First-principles data

orthorhombic RuSnSe4 (Cmmm) by MACE-MPA-0 (machine-learned potential) => highest phonon frequency at q = 0 for the cell used in the calculation 191.4 cm^-1
orthorhombic Mn2Hg2N (Cmmm) by PET-OMat-S (machine-learned potential) => highest phonon frequency at q = 0 for the cell used in the calculation 627.4 cm^-1
rhombohedral FeRuO3 (R3m) by SevenNet-0 (machine-learned potential) => highest phonon frequency at q = 0 for the cell used in the calculation 638.2 cm^-1
W2TeO9 (Cm) by PET-OMat-S (machine-learned potential) => highest phonon frequency at q = 0 for the cell used in the calculation 992.4 cm^-1, relative energy E_rel (reference: Cmmm ordering) -6.271 meV atom⁻¹
KCrO2 (C2/m) by PBE => highest phonon frequency at q = 0 for the cell used in the calculation 526.1 cm^-1, max. atomic spin moment ms 2.389 μ_B
hexagonal ordered Na0.5Li0.5Se (P-6m2) by PBEsol => highest phonon frequency at q = 0 for the cell used in the calculation 260.9 cm^-1, relative energy E_rel (reference: P63/mmc ordering) -3.200 meV atom⁻¹
hawleyite (CdS) by PBEsol => highest phonon frequency at q = 0 for the cell used in the calculation 285.0 cm^-1
tetragonal MnSe (I-4m2), -2.4% biaxial strain in the (110) plane by SevenNet-0 (machine-learned potential) (remark: doubtful) => highest phonon frequency at q = 0 for the cell used in the calculation 218.2 cm^-1, strain energy 3.689 meV atom⁻¹, mean in-plane stress σ∥ (positive = tensile) -0.966 GPa
tetragonal HgSnPb2Te4 (I4/mmm) by MACE-MPA-0 (machine-learned potential) => highest phonon frequency at q = 0 for the cell used in the calculation 102.8 cm^-1, relative energy E_rel (reference: P4mm ordering) 1.410 meV atom⁻¹
cubic AuLiSb (P-43m) by PET-OMat-S (machine-learned potential) => highest phonon frequency at q = 0 for the cell used in the calculation 293.2 cm^-1, relative energy E_rel (reference: F-43m ordering) 89.42 meV atom⁻¹
rhombohedral CdCl2 (R-3m) by r²SCAN+rVV10 => highest phonon frequency at q = 0 for the cell used in the calculation 239.7 cm^-1
cubic ZrN by SevenNet-0 (machine-learned potential) => highest phonon frequency at q = 0 for the cell used in the calculation 338.4 cm^-1
EuBi3 (P4/mmm) by r²SCAN => highest phonon frequency at q = 0 for the cell used in the calculation 94.74 cm^-1, max. atomic spin moment ms 6.888 μ_B
tetragonal Zn2ScLiO4 (P4/mmm) by PET-OMat-S (machine-learned potential) => highest phonon frequency at q = 0 for the cell used in the calculation 626.2 cm^-1
orthorhombic AgInS (Cmme) by PET-MAD-S 1.6 (machine-learned potential) => highest phonon frequency at q = 0 for the cell used in the calculation 336.3 cm^-1
MgO, nanosheet by LDA (remark: doubtful) => highest phonon frequency at q = 0 for the cell used in the calculation 671.3 cm^-1
orthorhombic ordered Na0.75Rb0.25F (Imma), Imma order with 50% unlike pairs by SevenNet-0 (machine-learned potential) => highest phonon frequency at q = 0 for the cell used in the calculation 368.0 cm^-1, relative energy E_rel (reference: Cmmm ordering) 56.50 meV atom⁻¹
Sb (I41/amd) by PET-OMAD-S (machine-learned potential) => highest phonon frequency at q = 0 for the cell used in the calculation 95.59 cm^-1
cubic AlAgPtRu (P-43m) by PET-OMat-S (machine-learned potential) => highest phonon frequency at q = 0 for the cell used in the calculation 253.5 cm^-1, relative energy E_rel (reference: F-43m ordering) 12.42 meV atom⁻¹
rhombohedral GaF3, on the lattice of AlF3 by PET-OMat-S (machine-learned potential) => highest phonon frequency at q = 0 for the cell used in the calculation 638.1 cm^-1
cubic PbSiGe2 (F-43m) by PET-OMAD-S (machine-learned potential) => highest phonon frequency at q = 0 for the cell used in the calculation 341.0 cm^-1, relative energy E_rel (reference: P-4m2 ordering) 24.67 meV atom⁻¹
tetragonal SnZrSr2O6 (P4/mcc) by MACE-MPA-0 (machine-learned potential) => highest phonon frequency at q = 0 for the cell used in the calculation 748.7 cm^-1, relative energy E_rel (reference: I4/m ordering) 17.83 meV atom⁻¹
brucite H2MgO2 (P-3m1) by rVV10 => highest phonon frequency at q = 0 for the cell used in the calculation 3676 cm^-1
orthorhombic GaTlTeSe (Amm2) by MACE-MPA-0 (machine-learned potential) => highest phonon frequency at q = 0 for the cell used in the calculation 230.4 cm^-1, relative energy E_rel (reference: Ima2 ordering) -0.319 meV atom⁻¹
orthorhombic Hf2N2O (Cmc2_1), on the lattice of Ti2N2O by PBE => highest phonon frequency at q = 0 for the cell used in the calculation 844.3 cm^-1
orthorhombic VNbN2 (Ama2) by MACE-MPA-0 (machine-learned potential) => highest phonon frequency at q = 0 for the cell used in the calculation 638.1 cm^-1, relative energy E_rel (reference: P-6m2 ordering) 28.99 meV atom⁻¹
hexagonal CuMgCaS3 (P-62c) by PBEsol => highest phonon frequency at q = 0 for the cell used in the calculation 333.2 cm^-1, relative energy E_rel (reference: P-6 ordering) 27.22 meV atom⁻¹
orthorhombic YSr (Cmmm) by PBEsol => highest phonon frequency at q = 0 for the cell used in the calculation 115.4 cm^-1
tetragonal NbKCl6 (I-4m2) by optB88-vdW => highest phonon frequency at q = 0 for the cell used in the calculation 362.6 cm^-1, ΔE (vs. P21 phase) 7.03 meV atom⁻¹
BaPbSn2O6 (P4/nbm) by SevenNet-0 (machine-learned potential) => highest phonon frequency at q = 0 for the cell used in the calculation 710.7 cm^-1, relative energy E_rel (reference: I-42m ordering) 8.325 meV atom⁻¹
CuCrO2 (C2/m) by SevenNet-0 (machine-learned potential) => highest phonon frequency at q = 0 for the cell used in the calculation 590.1 cm^-1
perovskite NiKF3, -3% biaxial strain in the (001) plane by SevenNet-l3i5 (machine-learned potential) => highest phonon frequency at q = 0 for the cell used in the calculation 511.7 cm^-1, strain energy 13.10 meV atom⁻¹, mean in-plane stress σ∥ (positive = tensile) -5.559 GPa